Computed values

## HfZr5C3N3 (No. 8)
PET-OMAD-S (machine-learned potential) results
K0: 232 GPa

## Pd (Fm-3m)
MEAM (force field) results
K0: 196 GPa
experiment: bulk modulus 180.8 GPa (298 K, isothermal)

## In2GaAlS6 (R3)
GGA-PBE results
calculated band-gap energy: 0.68 eV

## Fe2Ni (P-3m1), +2% biaxial strain in the (0001) plane, other dimensions held
PET-OMat-S (machine-learned potential) results
strain-induced change in total energy: 11.01 meV atom⁻¹
mean in-plane stress (negative in compression): 7.323 GPa